{"formula": "HoNiAl2", "sg": "Cmcm", "xc": "r²SCAN", "average volume of holmium atoms by Bader partitioning [Å³]": 16.9, "average volume of nickel atoms by Bader partitioning [Å³]": 26.3, "average volume of aluminum atoms by Bader partitioning [Å³]": 13.2}
{"formula": "Cr3GaZn2Se8", "sg": "R-3m", "xc": "r²SCAN", "average volume of zinc atoms by Bader partitioning [Å³]": 15.1, "average volume of gallium atoms by Bader partitioning [Å³]": 11.7, "average volume of chromium atoms by Bader partitioning [Å³]": 10.7, "average volume of selenium atoms by Bader partitioning [Å³]": 27.7}